Simulation summary

* (01-12)-oriented rhombohedral CuFeO2 surface, terminated by O over CuFe, from the bulk band edges: HSE ionization energy 5.66 eV
* (110)-oriented Ga1 Li1 O4 Si1 surface (No. 33), terminated by Li over O and LiO: r²SCAN filled surface states above valence top 1.76 eV, empty surface states below conduction bottom 0.33 eV, tensile surface stress averaged over directions -0.3 N/m
* MgAl2SiN4 (I-42m), Si on Al's site: HSE transition level above valence band (+1/0) 4.40 eV, transition level below conduction band (+1/0) 0.08 eV
* Ag1 Bi1 F4 (No. 123), fluorine vacancy: DD-RSH-CAM transition level above valence band (+1/-1) 5.12 eV, transition level below conduction band (+1/-1) 0.98 eV
* ordered MgTe0.5S0.5 (No. 156), interstitial sulfur: r2SCAN+rVV10 with HSE06 band edges (remark: further charges may be stable) transition level above valence band (0/-2) 1.20 eV, transition level below conduction band (0/-2) 1.20 eV
* Ca0.25Sc0.75Cu2Si2 (No. 139), substitutionally disordered alloy: r²SCAN volume 14.9 Å³/atom
* (100)-oriented Ba2 Ga1 Ge1 N1 surface (No. 11), terminated by BaN over Ba: r2SCAN+rVV10 work function 1.70 eV
* RuSi0.733Hf0.267 (No. 221), substitutionally disordered alloy: r²SCAN mean nearest neighbour distances (Ru–Si) 2.58 Å, mean nearest neighbour distances (Ru–Hf) 2.67 Å